Calculated properties

According to r2SCAN, Sc2Ti5B8C3 [P3m1] has a K0 of 231 GPa.

According to r2SCAN, Ni9Ge2Si [P4/mmm] has a K0 of 223 GPa.

According to r2SCAN, Ho2RuPt intermetallic [Fm-3m] has a K0 of 130 GPa.

According to r2SCAN, Zn5Si2O8(O2) [C2221] has a K0 of 110 GPa.

At the r²SCAN+rVV10 level, rock salt gadolinium nitride shows a K0 of 163 GPa.

At the r2SCAN level, HfTa5C4 [C2/m] shows a K0 of 263 GPa.

According to r2SCAN, Zr6Re6AlSi5 (zirconium rhenium aluminum silicide) [P-6] has a K0 of 213 GPa.

At the r2SCAN level, Hf6ZrSnO16 [P-42m] shows a K0 of 190 GPa.

At the r2SCAN level, MgS2 (magnesium sulfide) [Pa-3] shows a K0 of 66 GPa.

At the r2SCAN level, Y2Nb3Si4 (yttrium niobium silicide) [Pnma] shows a K0 of 143 GPa.

According to r2SCAN, Be2HfF8 (beryllium hafnium fluoride) [I41/acd] has a K0 of 58 GPa.

According to r2SCAN, TaRe2Si [Fm-3m] has a K0 of 299 GPa.